Simulation summary

Within HISS, Y3Lu3Al2N (Fmm2) is found to have a theoretical electronic band gap of 0.0 eV.
tetragonal HoAgRb2F6 (P4/mcc) was studied in PBEsol, where its mean atomic volume equals 19 A^3/atom.